DFT results

Task: estimate the MACE-MPA-0 (machine-learned potential) result for TaNbCo6Al4 [I4/mmm] (-2.25% biaxial strain in the (001) plane).
Answer: lowest q = 0 optical phonon frequency ν_opt (minus sign if imaginary) 89.77 1/cm

Q: What does TM give for Sc2TiB6 [P6/mmm]?
A: The atomic volume is 9 Å3/atom.

Task: estimate the optPBE-vdW result for BaCuGaGe2 [I-4m2].
Answer: density of electronic states g(E) within roughly 0.2 eV on either side of the Fermi level 0.307 states/eV per atom

Task: estimate the SevenNet-0 (machine-learned potential) result for Ir5Ni [P4/mmm].
Answer: atomic volume 14 Å3/atom

Q: What does BEEF-vdW give for TaNi6In [P4/mmm]?
A: The ΔH_f is -0.2 eV per atom.

Q: What does HSE12s give for Hf3TiPd2 [P4mm] (-2.4% biaxial strain in the (001) plane)?
A: The theoretical energy gap is 0.0 eV.

Q: What does DFT-HSE06 give for TiNbMo3 [R3m]?
A: The atomic volume is 16 Å3/atom.

Task: estimate the r²SCAN+D3(BJ)-ATM result for Ti3W [Immm].
Answer: density of electronic states g(E) within roughly 0.2 eV on either side of the Fermi level 1.258 states/eV per atom and Fermi velocity averaged over the Fermi surface 2.775 10⁵ m/s